Simulation summary

transition-state theory on ωB97M-V//r2SCAN+rVV10 gives the reaction O-[C3H9Si]* + Hf(NMe2)4 → O-Hf(NMe2)3* + [C3H9Si]NMe2 (Hf(NMe2)4 = tetrakis(dimethylamido)hafnium) at a full inhibitor layer of (dimethylamino)trimethylsilane (bound by SiMe3(NMe2) → SiC3H9* + C2H6N*; 0.8 per nm²) on bare a-HfO2 (10 Pa gas pressure, 1.19 nm² cell) (remark: not checked against measurements; one patch of a glass that a learned potential made; with estimated vibrations) a base-10 logarithm of the per-site net rate in s⁻¹ at 150 °C, assuming no competing reactions of -3.7, a base-10 logarithm of the per-site net rate in s⁻¹ at 250 °C, assuming no competing reactions of -0.7 and a base-10 logarithm of the per-site net rate in s⁻¹ at 350 °C, assuming no competing reactions of -1.6.